First-principles data

Calculations on a pair made of a silicon vacancy and a substitutional nitrogen dopant in Si (most stable configuration on the diffusion path) with DD-r2SCAN (remark: the same calculation in r2SCAN missed its lab check) yield a relaxation volume (charge 0) of -32.9 Å³. With DD-r2SCAN, we obtain for tungsten at an interstitial site in 4H-SiC (space group P6_3mc, hexagonal) (energetically preferred configuration in each charge state) (remark: not checked against measurements) a relaxation volume (charge +2, Fermi level at the valence band top) of 15.7 Å³, a relaxation volume (charge +2, Fermi level at the conduction band bottom) of 16.7 Å³, a slope of the formation energy with tensile biaxial strain in the (001) plane (charge +2, Fermi level at the valence band top) of -472 meV/%, a slope of the formation energy with tensile strain under uniaxial stress along [100] (charge +2, Fermi level at the valence band top, minimum over orientations) of -194 meV/% and a slope of the formation energy with tensile strain under uniaxial stress along [100] (charge +2, Fermi level at the valence band top, maximum over orientations) of -185 meV/%. Calculations on interstitial Mo in monoclinic HfO2 (space group P21/c) (in its lowest form at each charge) with r2SCAN (remark: the spin is unsure; not checked against measurements) yield a relaxation volume (charge 0) of 17.2 Å³, a slope of the formation energy with tensile biaxial strain in the (001) plane (charge 0) of -83 meV/% and a slope of the formation energy with tensile strain under uniaxial stress along [100] (charge 0) of -95 meV/%.